{"compound": "Mn4 Ti1 W1", "space_group": "F-43m", "system": "Mg_{Ti} defect, site fraction 1/4", "method": "mBEEF", "remark": "doubtful: it includes the strain energy of another functional's geometry", "substitution energy [eV]": 1.4}
{"compound": "Fe3 Rh1 Ti4", "space_group": "P4/mmm", "method": "PET-OMat-S (machine-learned potential)", "volume [Å³ per atom]": 13}
{"compound": "Ca1 F6 Mn1", "space_group": "Fm-3m", "system": "Sb_{Ca} defect, site fraction 1/4", "method": "r2SCAN meta-GGA", "mean distance from the doped site to its 6 nearest neighbours [Å]": 1.896}
{"compound": "Pb7 S4 Se3", "space_group": "C2/m", "system": "V_{S}⁰ defect (site 2 of 2), 42-atom host supercell, chemical potentials taken from the elemental phases", "method": "PET-OMAD-S (machine-learned potential)", "formation energy [eV]": 2.1}
{"compound": "TaGeSb", "space_group": "P4/nmm", "system": "(100) surface, 7.4 Å film", "method": "DFT-LDA", "density of states within about 0.2 eV of the Fermi level [states/eV per atom]": 0.802}
{"compound": "Ag2 In4 La1 Pd1", "space_group": "R-3m", "method": "MACE-MPA-0 (machine-learned potential)", "remark": "without LO-TO splitting", "highest zone-center phonon [cm⁻¹]": 134}
{"compound": "Al1 In3 N3 P1", "space_group": "P3m1", "system": "Nᵢ⁰ defect, 32 atoms/cell", "method": "DFT (PBEsol)", "density of states within about 0.4 eV of the Fermi level [states/eV per atom]": 0.122}
{"compound": "Au1 Ba1 Ge1 In2", "space_group": "I4mm", "system": "V_{In}⁰ defect, 25 atoms/cell", "method": "rev-vdW-DF2", "density of states within about 0.4 eV of the Fermi level [states/eV per atom]": 0.359}
{"compound": "La3ScNi8", "space_group": "Cm", "system": "neutral Ni vacancy (site 1 of 4), 36-atom cell, from the pure elements", "method": "r2SCAN meta-GGA", "formation energy [eV]": 1.2}
{"compound": "Se3 Sr1", "space_group": "P-42₁m", "method": "HSE06 hybrid DFT", "onset of strong absorption (10 per μm) [eV]": 2.901, "reflectance at 589 nm [%]": 25.55, "refractive index at 589 nm": 3.044, "extinction coefficient at 589 nm": 0.019, "refractive index at 193 nm": 2.086, "extinction coefficient at 193 nm": 1.704}
{"compound": "Si3 Ti2", "space_group": "P6₃/mmc", "system": "Zr_{Ti} defect, site fraction 1/16", "method": "HSE06 hybrid DFT", "remark": "doubtful: it includes the strain energy of another functional's geometry", "substitution energy [eV]": -0.2}
{"compound": "TaSnSSe3", "system": "Bi substituting for Se (next to 1 Sn and 2 Ta) in a sheet, 16.7% Bi", "method": "WC", "density of states within about 0.4 eV of the Fermi level [states/eV per atom]": 0.279}
{"compound": "Ag1 Al1 O4 Si1", "space_group": "I-4", "system": "Sn_{Al} defect, site fraction 1/5", "method": "LAK", "net spin moment of the cell [μB]": 0.969, "largest spin moment on one atom [μB]": 0.207}
{"compound": "O4 W1 Zn1(010)", "space_group": "P2₁/c", "system": "film thickness 7.0 Å", "method": "HISS", "electron affinity [eV]": 4.8}
{"compound": "Cs2 H6 Li1 Mn1", "space_group": "P-3m1", "system": "O_{H} defect, with 5.56% oxygen", "method": "r2SCAN meta-GGA", "lattice constant a [Å]": 6.239, "lattice constant c [Å]": 4.921, "mean distance from the doped site to its nearest neighbour [Å]": 1.793, "change in volume per atom [%]": 0.947}
{"compound": "Ir2 Sn1 U2", "space_group": "P4/mbm", "method": "DFT-LDA", "density of states within about 0.2 eV of the Fermi level [states/eV per atom]": 2.192, "spin polarisation near the Fermi level [%]": 61.00, "largest spin moment on one atom [μB]": 0.786}
{"compound": "Al2 Cu1 Pt3(110)", "space_group": "P4/mmm", "system": "film thickness 8.0 Å", "method": "HSE12s+SOC", "density of states within about 0.2 eV of the Fermi level [states/eV per atom]": 0.324}
{"compound": "Hf1 Mo2 N3(10-10)", "space_group": "P6₃22", "system": "film thickness 13.0 Å", "method": "r2SCAN meta-GGA", "surface energy [J/m²]": 2.5}
{"compound": "Al1 Ga5 In1 Sb7", "space_group": "Cm", "system": "V_{Sb}⁰ defect (site 7 of 7), 28-atom host supercell, chemical potentials taken from the elemental phases", "method": "N12", "remark": "doubtful: it includes the strain energy of another functional's geometry", "formation energy [eV]": 2.8}
{"compound": "Al3 Ti5", "space_group": "Fmmm", "method": "MACE-MPA-0 (machine-learned potential)", "formation energy [eV per atom]": -0.3}
{"compound": "Al6 As5 Se1", "space_group": "C2/m", "method": "HISS", "density of states within about 0.4 eV of the Fermi level [states/eV per atom]": 0.126}
{"compound": "Cu4Sn3SiP8", "space_group": "C2", "method": "WC", "remark": "doubtful: it includes the strain energy of another functional's geometry", "formation energy [eV per atom]": 0.0}
{"compound": "Mg5 Zn1", "space_group": "R32", "system": "Hg_{Zn} defect, site fraction 1/8", "method": "DFT (PBEsol)", "remark": "doubtful", "density of states within about 0.4 eV of the Fermi level [states/eV per atom]": 0.333}
{"compound": "Ir2 La4 Rh1(110)", "space_group": "C2/m", "system": "film thickness 12.2 Å", "method": "HSE06 hybrid DFT", "work function [eV]": 2.6}